DFT results

1. hexagonal Nd3Mn4Rh9B2 in P6/mmm, no. 191: DFT (r2SCAN) V/N 16.1 Å^3/atom